First-principles data

monoclinic MnAl₂Si (P2₁/c, No. 14), no spin | DFT (r2SCAN) | theoretical density 3.84 g/cm³ | cohesive energy 3.93 eV/atom
SrZrO3 (Cmcm) | hybrid DFT (HSE06) | formation energy -3.41 eV/atom; vs lab value: SrZrO3 (Pnma): formation enthalpy -422.6 kcal/mol (298 K)
sulvanite-type Cu₃TaSe₄ | phonons at Γ and the response to a field (r²SCAN+rVV10) | static dielectric constant used in AMSET 7.0 | polar phonon effective energy ħω_eff 32 meV
tetragonal CaGaN (P4/nmm, No. 129) | anisotropic Eliashberg theory in r²SCAN | Tc within anisotropic Migdal-Eliashberg theory at the r2SCAN level 0.0 K
monoclinic La₃Mg₇Tl₄ (C2/m, No. 12) | DFT (r2SCAN) | bulk resistivity at room temperature 60.5 μΩ-cm
orthorhombic RbScF₄(010) surface (Cmcm, No. 63) | r²SCAN+rVV10 | γ_surf 0.34 J/m2
tetragonal LaPt₃Si (P4mm, No. 99) | DFT (r2SCAN) | K0 156 GPa
trigonal Ni₄Nb₂O₉(101̄2) surface (P3̄c1, No. 165) | r²SCAN+U | γ_surf 1.18 J/m2
orthorhombic Sn₂SeS (Pmc2₁, No. 26) | strained cells' stresses (r²SCAN+rVV10) | longitudinal modulus M passed to AMSET 59 GPa
tetragonal Ga₂AsP (P4̄m2, No. 115), temperature: 300 | DFT (r2SCAN) | r2SCAN BTE lattice thermal conductivity along c at room temperature 30.63 W m-1 K-1; vs lab value: GaP0.5As0.5 (alloy, F-43m): thermal conductivity 0.14 W/(cm K) (polycrystal, 273 K, Te-, Se- or Si-doped, n = 2-4e18 cm-3)
Y2ZnS4 (Pnma) | hybrid DFT (HSE06) | calculated Eg 3.38 eV
rhombohedral KYTe₂ (R3̄m, No. 166) | perturbation theory (r²SCAN) | ε∞ used in AMSET 5.9